Calculated properties

DFT-PBEsol run on a single Ge adatom on Mo(100) (remark: not checked against measurements) finished: adatom binding energy relative to the free atom (negative = bound) = -6.461 eV